Crystal  Space group  Case  Method  Remark  Result
GaAlZr12O2  R-3  -  DFT-LDA  doubtful: it includes the strain energy of another functional's geometry  energy of mixing ΔE_mix (reference states: Zr6AlO and Zr6GaO, both in space group R-3) 0.455 meV/atom
AlZn2Pd3Zr3  Cm  copper substitutional on zinc (CuZn), substitution level 1/12  PET-OMat-S (machine-learned potential)  -  energy of substitution 0.46 eV
SrIrIn2  Cmcm  K substituting for Sr, 1 in 8  r2SCAN meta-GGA  doubtful  energy of substitution 1.69 eV
HfZr4Zn5  P4/mmm  Mo substituting for Hf, 1 in 4  PET-MAD-S 1.6+D3(BJ) (machine-learned potential)  -  energy of substitution 1.21 eV
Hf2RuAl3  R-3m  neutral Al-on-Hf antisite, 24-atom cell, from the pure elements  DFT (PBEsol)  -  energy of formation 0.78 eV
AlGa3P2Sb2  P3m1  (11-20) surface plane, 10.2 Å thin film  r2SCAN meta-GGA  -  calculated E_g^dir 1.133 eV
InAlTe3  R3m  Sn substituting for Al, 1 in 7  HSE06 hybrid DFT  -  density of states N(E) averaged over approximately E_F ± 0.4 eV 0.164 states/eV per atom
Sn3GeO8  Cm  neutral oxygen self-interstitial (O_i), 36-atom supercell, elemental reference states  HSE06 hybrid DFT  -  energy of formation 1.70 eV